Calculated properties

non-crystalline In–Ga–Zn oxide with [In]:[Ga]:[Zn] = 1:1:4, O atom (bonded to 1 In and 3 Zn; 3.54 Å from the defect) at an O vacancy (charge +2; the missing O was bonded to 1 Ga and 3 Zn; nearest metals Ga at 1.8 Å, Zn at 2.0 Å, Zn at 2.3 Å, Zn at 2.5 Å and Ga at 2.9 Å)
functional: r2SCAN
remark: not checked against measurements; a learned potential made the glass; without the cell's charged background, about 0.2 eV higher per unit of positive charge; with the core hole its sign may differ
O 1s BE shift (initial state only) vs. mean O BE of the defect-free film: 0.21 eV
initial-state ΔBE(O 1s) vs. the same atom without the defect: -0.04 eV

cubic yttrium oxide (Ia-3, cubic), aluminum atom occupying an yttrium lattice site complexed with a fluorine atom occupying an oxygen lattice site, charge +1, C1 symmetry, local vibrational mode: the only one, mainly a stretch of O-Al
functional: r2SCAN
remark: may lie within the host's longitudinal optical band
modal KE fraction (O neighbour, 1.82 Å from defect Al): 0.42
fraction of the mode's kinetic energy localized on the defect's Al atom: 0.19
kinetic energy fraction of the mode localized on an O atom near the defect: 0.08

3C-silicon carbide (F-43m, cubic), iron atom occupying a silicon lattice site, 3C polytype, charge -1, spin 5/2, about Td symmetry, nucleus: C with 4 Si at 1.88 to 1.89 Å, 3.61 Å from the atom with the most spin, mean of 12 alike
functional: DD-PBE0 on HSE06 geometries
isotropic ¹³C hyperfine coupling constant: -0.20 MHz
¹³C anisotropic hyperfine parameter b (A∥ = a + 2b): 0.32 MHz
site spin magnetisation (Voronoi-cell integration): 0.003 electrons

monoclinic zirconia (P2₁/c, monoclinic), silicon atom occupying a zirconium lattice site complexed with a strontium atom occupying a zirconium lattice site, charge -1, spin 1/2, about C1 symmetry, nucleus: Si with 4 O at 1.62 to 1.69 Å, part of the defect, 3.07 Å from the atom with the most spin
functional: DD-PBE0 on HSE06 geometries
remark: this charge is never the stable one
site spin magnetisation (Voronoi-cell integration): -0.001 electrons

the reaction TiCpCl3* → TiCl3* + (Cp)* on Si-terminated C54-TiSi2(111) precovered with 17.6 Ti per nm², 1.36 nm² cell
functional: harmonic transition-state theory on RPBE//rev-vdW-DF2
remark: the program warned about an electronic state; an adsorbed state may be short-lived; it may split as it lands; DFT didn't follow the whole path; may be too fast, as any rise to the separated fragments isn't counted
log10 kf(200 °C) in s⁻¹: 4.2
log10 kf(300 °C) in s⁻¹: 5.7
log10 kf(400 °C) in s⁻¹: 6.8

amorphous In-Ga-Zn oxide (In:Ga:Zn = 3:1:1), O atom (bonded to 3 In and 1 Zn; 3.88 Å from the defect) at an O vacancy with one H 3.6 Å away (charge -1; as H on metal; the missing O was bonded to 3 In; the metals nearest to the vacant site are Ga at 1.7 Å, In at 1.7 Å, In at 2.3 Å, In at 3.1 Å and In at 3.1 Å)
functional: HSE06 on r2SCAN geometries
remark: such values missed their lab check; a learned potential made the glass; it may ionize in a larger cell; metals trap two of the electrons, and in HSE06 such forms are almost never as stable as charge +1
NQCC C_Q for ¹⁷O: -2.15 MHz

isolated H atom on free-standing graphene containing a 21.8° tilt GB composed of five- and seven-membered rings
functional: r2SCAN+rVV10
remark: bonds of the sheet break open; the atom probably desorbs more easily than it passes
zero-point correction to the barrier for crossing the sheet from where the species lands: -0.09 eV

ligand-exchange equilibrium [Mn(H₂O)₆]³⁺ + SO₄²⁻ ⇄ [Mn(SO₄)(H₂O)₅]⁺ + H₂O in aqueous medium, ligand, in any protonation state: sulfate
functional: ωB97M-V/SMD//B3LYP-D4 with 12 explicit outer waters
remark: this method missed its lab check; the method's mean absolute error on like measurements is 2.5 log units
log10 of the association constant at 25 °C: 8.8
standard Gibbs free energy of reaction at 25 °C: -50.1 kJ/mol

monoclinic gallium oxide, aluminum atom occupying a gallium lattice site complexed with an oxygen vacancy defect, CN(Ga site) = 6 O at 2.00 Å on average, CN(O site) = 4 Ga at 2.01 Å on average, total moment 0 μ_B in the +2 charge state and 1 μ_B in the +1 charge state, using the metastable structure of the +1 charge state
functional: r2SCAN
remark: one charge is never the lowest (negative U); it has rearranged away from the named sites; the pair isn't bound at some charges
generalised configuration coordinate offset ΔQ between the +2 and +1 charge states: 2.53 amu^½ Å
largest shift in atomic position between the relaxed +2 and +1 charge states: 0.14 angstrom

bare (100) surface of ZrN, ordered monolayer of the phosphonic acid C4H11O3P (R-PO(OH)2 → RPO3H* + ½ H2, R = butyl), packing density 4.77 molecules/nm², 1 per supercell
functional: rev-vdW-DF2
number of gauche defects in the tails: 0 per cell
mean molecule–substrate bond count: 2 per molecule
mean bonding distance between oxygen in the molecule and zirconium in the surface: 2.20 angstrom

aluminum antimonide (F-43m, cubic), under uniaxial tension along [111], all other stress components relaxed
functional: HSE06 on r2SCAN geometries
remark: on a coarse k-mesh that may miss the band edges
band-gap energy at the highest point of the r2SCAN stress–strain curve: 0.31 eV

Br adsorbed on clean GaAs(110), coverage 5.9 nm⁻², 1.35 nm² supercell
functional: r2SCAN+rVV10
remark: a rebuilt layer, which a real surface needn't reach; this method missed its lab check on level shifts
vacuum-level shift ΔE_vac from the unmodified surface, with the slab-interior potential as reference: 1.12 eV